Computed values

Task: estimate the r²SCAN + T-matrix result for Cr on C's site in 4H-SiC (P63mc) (4H polytype, quasi-cubic (k) C site, charge +1, 3 unpaired electrons, Cr relaxed off the site, like an interstitial beside a vacancy) (remark: not checked against measurements; the defect's scattering is probably a little low; a weak resonance can come from the cell's size; leaves out scattering by the defect's spin or reorientation).
Answer: phonon-scattering resonance frequency f_res 4.4 THz

Q: What does HSE06 (partly with r²SCAN force constants) + T-matrix give for Co(C) in diamond (C) (defect charge of +1) (remark: not checked against measurements; from a small supercell, whose images affect the defect strongly)?
A: The phonon-scattering resonance frequency f_res is 7.8 THz.

Task: estimate the PBEsol (partly with r²SCAN force constants) + T-matrix result for Ag(Al) in AlN (defect charge of -2) (remark: not checked against measurements; the defect's scattering is probably a little low; a weak resonance can come from the cell's size; from a small supercell, whose images affect the defect strongly).
Answer: phonon-scattering resonance frequency f_res 2.4 THz

Task: estimate the HSE06 (partly with r²SCAN force constants) + T-matrix result for Y(Ga) in GaN (electrically neutral) (remark: not checked against measurements; from a small supercell, whose images affect the defect strongly).
Answer: phonon-scattering resonance frequency f_res 3.1 THz

Q: What does HSE06 (partly with r²SCAN force constants) + T-matrix give for Cr(i) in Si (defect charge +1, spin magnetic moment 5 μB) (remark: not checked against measurements; leaves out scattering by the defect's spin or reorientation)?
A: The phonon-scattering resonance frequency f_res is 3.2 THz.

Task: estimate the PBEsol (partly with r²SCAN force constants) + T-matrix result for B on Zn's site in ZnInGaO4 (R3m) (ordered model, charge +1) (remark: not checked against measurements; the defect's scattering is probably a little low; a weak resonance can come from the cell's size; the real, disordered material conducts heat much less well).
Answer: phonon-scattering resonance frequency f_res 2.2 THz

Q: What does HSE06 (partly with r²SCAN force constants) + T-matrix give for Hf(B) in BN (No. 216) (defect charge of +1) (remark: not checked against measurements; the defect's scattering is probably a little low; a weak resonance can come from the cell's size; from a small supercell, whose images affect the defect strongly)?
A: The phonon-scattering resonance frequency f_res is 3.5 THz.

Task: estimate the PBEsol (partly with r²SCAN force constants) + T-matrix result for Hf(Si) in beta-Si3N4 (electrically neutral) (remark: not checked against measurements; this method makes the pure crystal's conductivity far too high).
Answer: phonon-scattering resonance frequency f_res 2.5 THz

Q: What does r²SCAN + T-matrix give for Ba(Ga) in GaAs (charge state -1, Ba relaxed off-center) (remark: not checked against measurements; the defect's scattering is probably a little low; a weak resonance can come from the cell's size; rough, as an atom is too loosely held to be harmonic)?
A: The phonon-scattering resonance frequency f_res is 0.66 THz.